Computed values

- aqueous cleavage of the Si-O bond of Si(OH)2-O in the ring Si(OH)2O(SiH2O)4 (a cluster model of SiO2) by HF, 3 further explicit waters, etchant at 1 mol/L, associative path: LC-ωPBE-D3(BJ)/SMD//B3LYP-D4 (remark: this method missed its lab check) Gibbs free energy of the reactant complex relative to the separated reactants at 25 °C 12.0 kJ mol⁻¹, G(TS1) − G(separated reactants) for Si–F bond formation with H transfer at 25 °C 48.9 kJ mol⁻¹, free energy of the adduct intermediate relative to the isolated reactants at 25 °C 37.8 kJ mol⁻¹, Gibbs free energy of TS2 (Si–O bond cleavage with H transfer) relative to the separated reactants at 25 °C 40.5 kJ mol⁻¹, ΔG(separated reactants → product complex) at 25 °C 13.3 kJ mol⁻¹
- w-AlN:Y with Y at 16.7% of cation sites, (0001) film at +3% biaxial strain, one quasi-random Al40Y8N48 cell, single domain: DFT-PBEsol (remark: not checked against measurements) C$_{11}$ 267 GPa, C$_{12}$ 108 GPa, C$_{13}$ 109 GPa, C$_{33}$ 213 GPa, C$_{44}$ 104 GPa
- Pt_3 on Ru(0001)-(2×2)-O (0.25 ML, hcp sites), lowest form found, unreacted with the surface: RPBE (remark: the same calculation in r2SCAN+rVV10 missed its lab check) E$_b$ = [n E$_{adatom}$/slab − E$_{cluster}$/slab − (n − 1) E$_{slab}$]/n 0.20 eV, formation energy per atom with respect to bulk metal 0.71 eV, mean adsorption energy per atom relative to free atoms (positive = exothermic) 4.11 eV
- gaseous ZrCl4(OH2), name: aquatetrachlorozirconium: binary-encounter-Bethe (BEB) theory on Hartree-Fock orbitals with an ωB97M-V threshold (remark: not checked against measurements; Hartree-Fock's electronic state may differ from DFT's) maximum total electron-impact ionization cross section 17.9 Å², incident electron energy at maximum ionization cross section 74 eV